Computed values

r2SCAN+U run on LaMn3Ga4O12 (Im-3, cubic) finished: modulus of rigidity (G) = 109 GPa, modulus of elasticity = 280 GPa
r2SCAN+U with 3 eV on Ti run on ilmenite-type MnTiO3 (0001), on: anion, u: Ti 3 finished: H adsorption energy at an anion site = 0.56 eV
r2SCANh run on Sr3MgZr4(AsO4)8 (Cm) finished: crystal density = 4.21 g cm⁻³, E_compound − E_competing phases = 39 meV atom⁻¹
r2SCAN run on Mn2CoSn (Imm2, orthorhombic) finished: B_0 = 101 GPa
PBEsol run on Ti3MoIr (010) (Cmcm, orthorhombic) finished: electron work function = 3.65 eV
r2SCAN+rVV10 run on MgBeSi2P4 (I-4, tetragonal) finished: total magnetic moment per atom = 0.00 μB/atom
r2SCAN run on pyrochlore In2Ir2O7 finished: V/N = 11.4 Å³ per atom
r2SCAN+rVV10 run on breyite (CaSiO3) (P-1, triclinic) finished: total magnetic moment per atom = 0.00 μB/atom
r2SCAN run on BaGa2As2 (P21/c), (121) surface (remark: on (121), C next to Ga, H to As and Ga) finished: CH4 dissociation barrier relative to the adsorbed molecule at the r2SCAN level = 1.72 eV, r2SCAN CH4(g) dissociative chemisorption barrier = 1.562 eV, CH4 dissociation TS energy (r2SCAN) = 1.56 eV
r2SCAN+rVV10 run on SrGeSe2 (P21/c) finished: V/N = 27.4 Å³ per atom
r2SCAN run on MoZn3 (101) (I4/mmm, tetragonal) (remark: on (101), next to Mo and Zn) finished: r2SCAN H2O(g) dissociative chemisorption barrier = 0.03 eV, H2O dissociation barrier relative to the adsorbed molecule at the r2SCAN level = 0.59 eV, H2O dissociation TS energy (r2SCAN) = 0.03 eV, adsorption energy ΔE_ads of H2O dissociated into neighboring fragments, calculated with r2SCAN = -0.83 eV
r2SCAN run on MgSiO3 (Pbca) finished: total magnetic moment per atom = 0.00 μB/atom
r2SCAN run on KCrO2 (R-3m) finished: elongation ratio of the Wulff shape = 1, flatness of the minimum-surface-energy crystal shape = 1.08, percentage area of the main crystallographic form in the equilibrium habit = 82 %, average surface energy γ_avg of the Wulff particle = 0.68 J m-2, formation energy of a 5 nm nanoparticle = -2.077 eV atom⁻¹, Wulff shape sphericity Ψ = 0.852
r2SCAN run on cubic Sr2Si finished: total magnetic moment per atom = 0.00 μB/atom
HSE06 run on InGaSeS (P-3m1, trigonal) finished: calculated electronic band gap = 1.70 eV
r2SCAN run on PdAs2 (Pa-3) finished: modulus of rigidity (G) = 64 GPa, modulus of elasticity = 163 GPa
r2SCAN run on PtGeS (Pca21, orthorhombic) finished: V/N = 17.1 Å³ per atom
r2SCAN+D4 run on Sb3TeS2 (P-3m1, trigonal) finished: V/N = 27.9 Å³ per atom
r2SCAN run on Ti3B4 (Immm, orthorhombic) finished: V/N = 9.7 Å³ per atom
HSE06+D3 run on MgC2S2O6F6 (R-3, rhombohedral) finished: V/N = 13.3 Å³ per atom
r2SCAN+rVV10 run on Sc4TeS2 (Cmcm), (131) surface finished: electron work function = 3.26 eV
r2SCAN+rVV10 run on Ba2CaP2 (Ibam, orthorhombic) finished: crystal density = 3.78 g cm⁻³, E_compound − E_competing phases = 23 meV atom⁻¹, energy of cohesion = 4.04 eV atom⁻¹
r2SCAN run on Ni2GaS3 (Cc, monoclinic) finished: E_form = -0.57 eV atom⁻¹
r2SCAN run on Ca2Rh2Al (Immm, orthorhombic) finished: E_form = -0.67 eV atom⁻¹